Formula, Symmetry, Case, Functional, Remark, Result
Ti₅In₃, Cmmm, -, DFT-r2SCAN, -, formation energy -0.18 eV/atom
NbRuCo₂, P4/mmm, -, WC, -, density of states within about 0.2 eV of the Fermi level 1.043 states/eV per atom; mean Fermi velocity 3.293 10⁵ m/s
HfPd2, I4/mmm, -, PET-OMAD-S (machine-learned potential), -, lowest optical phonon at the zone centre (negative if imaginary) 130.8 cm⁻¹
Pb₂BiNbO₆, P4/mmm, -, DFT-PBEsol, -, formation energy -1.48 eV/atom
MgInAlSe2S2, C2, -, optB88-vdW, doubtful: it includes the strain energy of another functional's geometry, formation energy -1.06 eV/atom
PbRuF₆, R3̄, cell parameters taken from PbMnF₆, DFT-r2SCAN, -, magnetic moment 0.25 μB/atom
Sc₂NiAg, P4/mmm, -, DFT-PBEsol, -, lowest optical phonon at the zone centre (negative if imaginary) 105.8 cm⁻¹
Ca₃Al₂As₄, C2/c, -, PET-MAD-S 1.6 (machine-learned potential), without LO-TO splitting, highest zone-center phonon 369 cm-1